formula	space group	system	functional	remark	result
(11-20)-oriented AlCaPtSr surface	#160	6.5 Å film	TM	-	calculated band gap E$_{g}$ 0.00 eV
CoInS$_{3}$Ti	#11	neutral S self-interstitial (S$_\text{i}$), 36-atom cell, from the pure elements	optPBE-vdW	doubtful: it includes the strain energy of another functional's geometry	defect formation enthalpy ΔH$_{f}$ 0.22 eV
Hf2WSi2	P4/mbm	-	SevenNet-l3i5 (machine-learned potential)	-	lowest zone-center optical phonon frequency (negative if imaginary) 81.46 cm-1
Ti3GaO	Cmcm	Mo substituting for Ti (site 2 of 2), 1 in 18	HSE	-	electronic DOS in a window of about ±0.4 eV centered on the Fermi energy 0.402 states/eV per atom
HfTiNi2Cu2Ga2	P-4m2	neutral Ga-on-Ti antisite, 32-atom cell, from the pure elements	r²SCAN+SOC	doubtful: it includes the strain energy of another functional's geometry	defect formation enthalpy ΔH$_{f}$ 1.56 eV
AuCuRb$_{2}$Te$_{2}$	-	(100)-oriented film, about 8 Å thick (on the ordered crystal's own axes), with K for the outermost Rb	GGA-PBEsol	-	avg. NN distance r$_{NN}$ 2.844 angstrom; vertical height h between the lowest and highest atoms 4.313 angstrom; d$_{NN}$ between a substituted site and the rest of the film 3.545 angstrom
ordered Mg$_{0.5}$Hg$_{0.5}$S	#8	-	SCAN	-	calculated band gap E$_{g}$ 1.39 eV
Cd3Hg2Se4Te	P1	Zn substituting for Hg (next to 2 Se and 2 Te), 1 in 6	PBEsol+D3(BJ)	doubtful: it includes the strain energy of another functional's geometry	ΔE$_{sub}$ -0.69 eV
Ag$_{7}$SrZn$_{5}$	#5	-	HSE	-	electronic DOS in a window of about ±0.4 eV centered on the Fermi energy 0.295 states/eV per atom
Pt5Sn	Cmmm	-	r²SCAN	-	mean atomic volume 16.0 Å^3/atom
Ti3SnO	Cmcm	-	GGA-PBEsol	-	formation energy from the elements -1.33 eV/atom
Co$_{2}$NiTa	-	(0001)-oriented film, about 12 Å thick (on the ordered crystal's own axes)	GGA-PBEsol	-	electronic DOS in a window of about ±0.2 eV centered on the Fermi energy 0.877 states/eV per atom; electron spin polarization in an energy window around E$_{F}$ -53.80 %; largest local magnetic moment (spin contribution) 0.836 μ_B
Al$_{2}$Mg$_{2}$S$_{3}$Te$_{2}$	#164	two-dimensional structure, 2 layers	r²SCAN+D3(BJ)	-	calculated minimum direct energy gap 3.266 eV
S$_{6}$SeTeW$_{4}$	#6	-	vdW-DF3-opt2	-	effective mass of electrons 0.42 mₑ
LaP$_{2}$Sb	#8	substitutional Ba on the La site (Ba$_\text{La}$), 1 in 9	r²SCAN	-	lattice parameter a 11.48 angstrom; unit-cell edge length b 3.982 angstrom; length of lattice vector c 4.409 angstrom; mean dopant–neighbour distance over the 9 closest atoms 3.277 angstrom; relative variation of the volume per atom 1.690 %
MgNbTi$_{2}$	#123	substitutional vanadium on the Ti site, 1 in 16	HSE	doubtful: it includes the strain energy of another functional's geometry	ΔE$_{sub}$ 0.19 eV
BiK$_{2}$Rb	#225	neutral vacant Rb site (Va$_\text{Rb}$), 32-atom cell, from the pure elements	LDA	doubtful: it includes the strain energy of another functional's geometry	defect formation enthalpy ΔH$_{f}$ 0.83 eV
Rh2PtIn	I4/mmm	-	r²SCAN+SOC	-	electronic DOS in a window of about ±0.2 eV centered on the Fermi energy 1.175 states/eV per atom; mean Fermi velocity ⟨v$_{F}$⟩ 1.996 10⁵ m/s
Nb$_{4}$RhTa$_{3}$	-	(110)-oriented film, about 9 Å thick, with Zr for the outermost Nb	HSE	-	electronic DOS in a window of about ±0.2 eV centered on the Fermi energy 0.935 states/eV per atom
Cu3Au-type Pt$_{3}$V	-	substitutional Ga on the vanadium site (Ga$_\text{V}$), 1 in 8	r²SCAN	-	lattice parameter a 3.902 angstrom; mean dopant–neighbour distance over the 12 closest atoms 2.781 angstrom; relative variation of the volume per atom 0.038 %
Ta$_{2}$TiW$_{4}$	#12	-	EAM (force field)	-	G$_{H}$ 107.6 GPa; polycrystalline Young's modulus (Hill) 279.8 GPa; Hill-averaged Poisson ratio 0.300; aggregate compressional wave velocity V$_{P}$ 4.792 km s⁻¹; polycrystalline transverse sound velocity 2.562 km s⁻¹; Θ$_{D}$ (elastic) 334.2 K
As$_{3}$B$_{4}$Ga$_{2}$Sb$_{3}$	#156	neutral vacant Ga site (Va$_\text{Ga}$) (next to 4 As), 36-atom cell	r²SCAN	-	mean radial displacement of the defect's first coordination shell (positive outward) -0.285 angstrom; maximum host-atom displacement 0.306 angstrom
MoPtTaTi	#139	-	HSE	-	electronic DOS in a window of about ±0.4 eV centered on the Fermi energy 0.503 states/eV per atom; mixing energy relative to Ti$_{2}$MoPt and Ta$_{2}$MoPt in the P4/mmm structure -26.71 meV atom⁻¹
Al$_{4}$Ni$_{3}$Rh	#123	substitutional Pt on the Rh site (Pt$_\text{Rh}$), 1 in 4	r²SCAN+SOC	-	electronic DOS in a window of about ±0.4 eV centered on the Fermi energy 0.411 states/eV per atom